Computed values

Q: What does r²SCANh give for chalcostibite copper antimony disulfide?
A: The calculated bandgap energy is 1.63 eV.
Measurements on it find a band gap of 1.5 eV (approximate).

Task: estimate the DFT (PBEsol) result for monoclinic Hf6C5O (010) (C2/m) (thickness t = 14.6 Å).
Answer: work function φ 3.84 eV

Task: estimate the M06-SX result for cubic Nb3S (Pm-3n).
Answer: DOS near EF (about ±0.4 eV) 0.351 states/eV per atom

Task: estimate the DFT (r2SCAN) result for oxygen on the nitrogen site (next to 3 Al and 3 In) in rhombohedral ordered Sc0.5In0.25Al0.25N (R3m) (1 of 16 replaced).
Answer: unit-cell edge length a 3.133 Å, unit-cell parameter c 30.81 Å, doped-site bond distance d_avg, averaged over the 6 nearest neighbours 2.275 Å and atomic volume change ΔΩ/Ω0 -0.061 %